First-principles data

Compound & Space group & System & Functional & Remark & Result \\
\hline
ScVSn$_2$ & Pmn2$_1$, orthorhombic & moments aligned ferromagnetically & DFT-PBE & - & DOS within ~0.2 eV of E$_F$ 0.634 states/eV per atom; electron spin polarization in an energy window around E$_F$ 4.13 %; max. atomic spin moment m$_s$ 1.436 μ_B \\
TaWMo & Fmm2, orthorhombic & ε$_{biax}$ = -1.6% in the (001) plane & DFT-PBEsol & - & DOS within ~0.2 eV of E$_F$ 0.453 states/eV per atom; mean Fermi velocity ⟨v$_F$⟩ 8.349 10⁵ m/s \\
WMo$_2$SnTe$_8$ & - & 2D slab, ΔL/L$_0$ = +2.25% along the in-plane direction orthogonal to a shortest lattice vector, other dimensions clamped & PBE+D3(BJ) & - & DOS within ~0.2 eV of E$_F$ 0.516 states/eV per atom; strain-induced change in total energy 3.518 meV per atom; in-plane uniaxial stress (+ tensile, − compressive) 2.803 N/m \\
MoAs & I4$_1$md, tetragonal & ε$_{biax}$ = +0.5% in the (001) plane & DFT-PBE & - & DOS within ~0.2 eV of E$_F$ 0.697 states/eV per atom; mean Fermi velocity ⟨v$_F$⟩ 3.472 10⁵ m/s \\
CsCl-type LaMg & - & - & DFT-PBEsol & - & DOS within ~0.2 eV of E$_F$ 1.004 states/eV per atom; mean Fermi velocity ⟨v$_F$⟩ 3.751 10⁵ m/s; Drude plasma energy ħω_p averaged over directions 3.837 eV; orientation-averaged ρλ product 14.40 10⁻¹⁶ Ω m² \\
Fe$_2$Co$_2$PtNi$_3$ & P4mm, tetragonal & -3% [001] uniaxial strain, lateral dimensions fixed & DFT-PBE & - & DOS within ~0.2 eV of E$_F$ 0.695 states/eV per atom; electron spin polarization in an energy window around E$_F$ -48.86 %; max. atomic spin moment m$_s$ 2.875 μ_B; strain-induced change in total energy 9.640 meV per atom; axial stress under uniaxial loading (tensile positive) -8.900 GPa \\
In$_2$GaAs$_2$Sb & P3m1, trigonal & - & DFT-PBE & - & DOS within ~0.2 eV of E$_F$ 0.084 states/eV per atom \\
Ga2AsCl & P-6m2 & - & rev-vdW-DF2 & - & DOS within ~0.2 eV of E$_F$ 0.230 states/eV per atom \\
Pb$_3$Si & P6$_3$mc, hexagonal & - & DFT-PBE & - & DOS within ~0.2 eV of E$_F$ 0.339 states/eV per atom; Voigt–Reuss–Hill shear modulus 9.22 GPa; polycrystalline Young's modulus (Hill) 25.13 GPa; C$_{11}$ 40.92 GPa; C$_{12}$ 22.68 GPa; C$_{13}$ 25.23 GPa \\
TaSi$_2$C$_3$ & Imm2, orthorhombic & ε$_{biax}$ = +3% in the (001) plane & DFT (r2SCAN) & - & DOS within ~0.2 eV of E$_F$ 0.187 states/eV per atom \\
L10 PtZn & - & at a pressure of 3 GPa & MS2 & - & DOS within ~0.2 eV of E$_F$ 0.221 states/eV per atom; mean Fermi velocity ⟨v$_F$⟩ 11.55 10⁵ m/s \\
RbCuAlN2 & P-4m2 & +0.5% biaxial strain in the (001) plane & DFT-PBE & - & DOS within ~0.2 eV of E$_F$ 0.512 states/eV per atom; electron spin polarization in an energy window around E$_F$ 26.95 %; max. atomic spin moment m$_s$ 0.272 μ_B; strain-induced change in total energy 0.202 meV per atom \\
Ag$_6$InSi & P4/mmm, tetragonal & ε$_{biax}$ = +1.5% in the (001) plane & DFT-PBEsol & - & DOS within ~0.2 eV of E$_F$ 0.302 states/eV per atom; strain-induced change in total energy 1.849 meV per atom; mean in-plane stress σ$_∥$ (positive = tensile) 1.210 GPa \\
Ga$_2$NAs & P3m1, trigonal & - & vdW-DF & - & DOS within ~0.2 eV of E$_F$ 0.155 states/eV per atom \\
In$_2$SbBi & P4mm, tetragonal & - & r2SCAN+rVV10 & - & DOS within ~0.2 eV of E$_F$ 0.197 states/eV per atom; mean Fermi velocity ⟨v$_F$⟩ 6.122 10⁵ m/s \\
Pb$_2$ZnTe$_3$ & I4/mmm, tetragonal & at a pressure of 2 GPa & DFT-PBE & doubtful & DOS within ~0.2 eV of E$_F$ 0.092 states/eV per atom \\
CoCu & P3m1, trigonal & (0001) plane strained biaxially by +1%, remaining dimensions unchanged & DFT-PBE & - & DOS within ~0.2 eV of E$_F$ 0.730 states/eV per atom; electron spin polarization in an energy window around E$_F$ -53.56 %; max. atomic spin moment m$_s$ 1.703 μ_B; strain-induced change in total energy 2.360 meV per atom; mean in-plane stress σ$_∥$ (positive = tensile) 4.073 GPa \\
AlB$_3$N$_3$Sb & Pmm2, orthorhombic & - & PBE+D2 & doubtful & DOS within ~0.2 eV of E$_F$ 0.198 states/eV per atom \\
Ag$_2$Cu$_3$InSn$_2$ & Pm, monoclinic & ε$_{biax}$ = -2% in the (100) plane & vdW-DF-cx & - & DOS within ~0.2 eV of E$_F$ 0.350 states/eV per atom \\
CaBiI & Fmmm, orthorhombic & at a pressure of 6 GPa & DFT-PBEsol & doubtful & DOS within ~0.2 eV of E$_F$ 0.198 states/eV per atom \\
Cu$_2$ZnSnO$_4$ & P-3m1, trigonal & - & DFT-PBEsol & - & DOS within ~0.2 eV of E$_F$ 0.570 states/eV per atom \\
SrMnSi$_2$ & I4/mmm, tetragonal & at a pressure of 4 GPa & LAK & - & DOS within ~0.2 eV of E$_F$ 0.570 states/eV per atom; electron spin polarization in an energy window around E$_F$ -18.36 %; max. atomic spin moment m$_s$ 2.660 μ_B \\
KBi$_2$ & Fd-3m, cubic & - & DFT-PBEsol & doubtful & DOS within ~0.2 eV of E$_F$ 0.627 states/eV per atom \\
HfSeTe & P-6m2, hexagonal & same cell size and shape as MoSeTe & PBE+D3(BJ) & - & DOS within ~0.2 eV of E$_F$ 0.693 states/eV per atom \\